First-principles data

| Compound | Symmetry | System | Method | Remark | γ$_{surf}$ [J/m2] |
|---|---|---|---|---|---|
| Ag$_3$PS$_4$ (11-1) | Cm, #8 | - | r2SCAN+rVV10 | - | 0.42 |
| BiTa$_3$O$_9$ (010) | Pc, #7 | - | r2SCAN | - | 0.88 |
| Bi$_2$Ta$_3$Te$_5$ (211) | I-43m, #217 | - | r2SCAN+rVV10 | may be polar | 1.04 |
| BaBi3O4SeI | C2/m | (201) surface | r2SCAN | - | 0.33 |
| HfZrCu (213) | P4/nmm, #129 | - | r2SCAN | - | 2.07 |
| Sc$_8$MgRu$_{12}$Sn$_3$ (101) | I4/mmm, #139 | - | r2SCAN | - | 2.05 |
| NaCoPdO4 | Imma | (001) surface, no spin | r2SCAN | - | 1.45 |
| Si$_{12}$C$_{13}$P (301) | I-4, #82 | - | r2SCAN | - | 3.17 |
| CoCu$_3$Be$_4$ (100) | Im-3m, #229 | - | r2SCAN | - | 2.30 |
| Ca$_5$Sm$_2$Rh (20-1) | C2/m, #12 | - | r2SCAN | - | 0.57 |
| (NO2)SbF6 | Cmmm | (011) surface | r2SCAN+rVV10 | - | 0.27 |
| Pr$_2$BC$_2$ (001) | C2/m, #12 | - | r2SCAN | - | 1.24 |
| TiP-type HfAs | P63/mmc | (10-12) surface | r2SCAN | - | 1.41 |
| Pd$_3$Se$_4$ (001) | C2/m, #12 | - | LDA | - | 0.60 |
| Ge2SeS | R3m | (11-20) surface | r2SCAN | perhaps lowered by a distortion | 0.29 |
| ZnGeAsP (010) | Cc, #9 | - | r2SCAN | - | 0.78 |
| SrLa2O4 | I-42d | (100) surface | r2SCAN | - | 0.92 |
| InAl4N5 | I-4 | (312) surface | r2SCAN+rVV10 | - | 2.48 |
| HgGe$_5$Si$_2$As$_2$ (001) | I-4m2, #119 | - | r2SCAN | - | 0.26 |
| Cu$_6$Sn$_4$Si$_6$P$_{12}$S (110) | I-43m, #217 | - | r2SCAN | - | 0.87 |
| ZnHfN2 | Pna21 | (011) surface | r2SCAN | may be polar | 1.93 |
| CaRh$_2$P$_2$ (001) | I4/mmm, #139 | - | r2SCAN | - | 0.99 |
| Zr$_4$Pt$_2$N (311) | Fd-3m, #227 | - | r2SCAN | - | 2.14 |
| LiBa6ScTe4S6 | P-3 | (10-10) surface | r2SCAN+rVV10 | - | 0.39 |